formula & space group & experimental value & method & result \\
\hline
La$_3$AsS$_2$ & Immm & - & r2SCAN+rVV10 & 400–700 nm absorption cross section per volume of a sphere in water in the small-particle limit 13 μm²/μm³; 700–1350 nm absorption cross section per volume of a sphere in water in the small-particle limit 30 μm²/μm³ \\
CaNi$_2$AsP & I4mm & - & r2SCAN meta-GGA & modulus of the nickel nuclear quadrupole coupling e²Qq/h 6.94 MHz; highest nuclear quadrupole resonance frequency of nickel 3.47 MHz; V$_{zz}$ at the As nucleus 14.6 ×10²¹ V/m²; quadrupole asymmetry parameter for arsenic 0.00; modulus of the arsenic nuclear quadrupole coupling e²Qq/h 110 MHz; highest nuclear quadrupole resonance frequency of arsenic 54.8 MHz \\
HfZrCuSi$_4$ & Cmcm & - & r2SCAN meta-GGA & V$_{zz}$ at the Hf nucleus -2.34 ×10²¹ V/m²; quadrupole asymmetry parameter for hafnium 0.52; modulus of the hafnium nuclear quadrupole coupling e²Qq/h 191 MHz; highest nuclear quadrupole resonance frequency of hafnium 39.7 MHz; V$_{zz}$ at the Zr nucleus 0.73 ×10²¹ V/m²; quadrupole asymmetry parameter for zirconium 0.05 \\
MgVB$_4$ & P6/mmm & - & r2SCAN meta-GGA & V 3d electron count per atom (filled states) 3.8; normalized first moment of the occupied V 3d projected density of states about E$_F$ -2.90 eV; B 2p electron count per atom (filled states) 2.8; normalized first moment of the occupied B 2p projected density of states about E$_F$ -4.99 eV \\
Ba$_2$PO$_3$N & Pnma & - & r2SCAN meta-GGA & hole effective mass along b 0.59 m0; m$_h$* (∥ c) 6.3 m0; hole mass along the a-axis 9.0 m0 \\
NbSeF$_9$ & R3 & density = 3.15 g/cm³ (single crystal, X-ray density, X-ray diffraction) & r2SCAN+rVV10 & formation energy relative to the convex hull 0.0 meV per atom; E$_{coh}$ per atom 4.27 eV/atom; density ρ 3.52 g cm⁻³ \\
C13H6CrO5 & P-1 & - & r2SCAN+rVV10 & H–C nearest-neighbor distance 1.08 Å; C–O nearest-neighbor distance 1.15 Å; NN C–C separation 1.34 Å; Cr–C nearest-neighbor distance 1.83 Å \\
ScIrSb & F$\bar{4}$3m & - & r2SCAN meta-GGA & mean atoms-in-molecules (AIM) charge on Sc 1.63 e; mean atoms-in-molecules (AIM) charge on Ir -1.64 e; mean atoms-in-molecules (AIM) charge on Sb 0.01 e \\
KY(BH$_4$)$_4$ & Cmcm & - & r2SCAN meta-GGA & V$_{zz}$ at the K nucleus 1.01 ×10²¹ V/m²; quadrupole asymmetry parameter for potassium 0.19; modulus of the potassium nuclear quadrupole coupling e²Qq/h 1.47 MHz; highest nuclear quadrupole resonance frequency of potassium 0.738 MHz; V$_{zz}$ at the Y nucleus -2.13 ×10²¹ V/m²; quadrupole asymmetry parameter for yttrium 0.55 \\
Ba$_2$Co$_2$Ge$_2$C & P$\bar{1}$ & - & r2SCAN meta-GGA & V$_{zz}$ at the Ba nucleus -5.95 ×10²¹ V/m²; quadrupole asymmetry parameter for barium 0.90; modulus of the barium nuclear quadrupole coupling e²Qq/h 34.0 MHz; highest nuclear quadrupole resonance frequency of barium 19.2 MHz; V$_{zz}$ at the Co nucleus 4.94 ×10²¹ V/m²; quadrupole asymmetry parameter for cobalt 0.32 \\
CsRb$_2$CaF$_5$ & Immm & - & HSE06 hybrid DFT & calculated lowest direct bandgap 7.75 eV; calculated band gap including spin-orbit coupling 7.74 eV \\
ThTa$_2$O$_7$ & C2/m & - & r2SCAN meta-GGA & m$_h$* (∥ c) 0.91 m0; m$_h$* (⊥ bc plane) 1.7 m0; hole effective mass along b 6.5 m0 \\
Ca$_2$PdAu$_3$In$_2$ & P3m1 & - & r2SCAN meta-GGA & G-modulus 27.7 GPa; Young's modulus E 74.3 GPa; Poisson ratio 0.34; density ρ 9.59 g cm⁻³; bulk modulus (K) 76.7 GPa; universal anisotropy index A^U 0.22 \\
GeI$_3$Br & Pmn2$_1$ & - & r2SCAN+rVV10 & V$_{zz}$ at the Ge nucleus 1.40 ×10²¹ V/m²; quadrupole asymmetry parameter for germanium 0.74; modulus of the germanium nuclear quadrupole coupling e²Qq/h 6.63 MHz; highest nuclear quadrupole resonance frequency of germanium 1.05 MHz; V$_{zz}$ at the Br nucleus 56.0 ×10²¹ V/m²; quadrupole asymmetry parameter for bromine 0.05 \\
Pd$_8$Al$_2$Se & C2/m & - & r2SCAN meta-GGA & Fermi-level density of states 0.39 per eV per atom \\
CaMgIn$_2$ & Pnma & - & r2SCAN meta-GGA & In 5s electron count per atom (filled states) 1.3; normalized first moment of the occupied In 5s projected density of states about E$_F$ -5.83 eV; In 5p electron count per atom (filled states) 2.8; normalized first moment of the occupied In 5p projected density of states about E$_F$ -2.57 eV \\
Sr$_3$CaIr$_2$O$_9$ & P2$_1$/c & - & r2SCAN meta-GGA & volume dependence of the magnetic moment, ∂ln m/∂ln V 0.04; bulk modulus (K) 146 GPa \\
CaMnTi$_2$N$_4$ & Cmcm & - & r2SCAN meta-GGA & net magnetic moment μ 0.00 Bohr magnetons per atom \\
Pr$_2$Fe$_{12}$P$_7$ & P3 & - & r2SCAN meta-GGA & average Bader volume of Pr 17.6 Å³; average Bader volume of Fe 11.0 Å³; average Bader volume of P 16.3 Å³ \\
La$_8$Ir$_5$Pt & I$\bar{4}$ & - & r2SCAN meta-GGA & Fermi-level density of states 0.50 per eV per atom \\
WFe3Pd12 & P4/mmm & - & r2SCAN meta-GGA & W 5d electron count per atom (filled states) 4.7; normalized first moment of the occupied W 5d projected density of states about E$_F$ -3.68 eV; Fe 3d electron count per atom (filled states) 6.3; normalized first moment of the occupied Fe 3d projected density of states about E$_F$ -4.21 eV; Pd 4d electron count per atom (filled states) 9.3; normalized first moment of the occupied Pd 4d projected density of states about E$_F$ -3.15 eV \\
La$_6$Au$_5$Ga & Immm & - & r2SCAN meta-GGA & mean atoms-in-molecules (AIM) charge on La 1.45 e; mean atoms-in-molecules (AIM) charge on Au -1.52 e; mean atoms-in-molecules (AIM) charge on Ga -1.15 e \\
La2Au3ZnSi4 & P-4m2 & - & r2SCAN meta-GGA & B$_0$ 110 GPa \\
Ba$_3$Sr$_2$In$_4$ & P$\bar{3}$m1 & - & r2SCAN meta-GGA & CIELAB lightness L* 81; CIELAB a* (+ red, − green) -2; colour coordinate b* 7; metric chroma C*$_{ab}$ 7 \\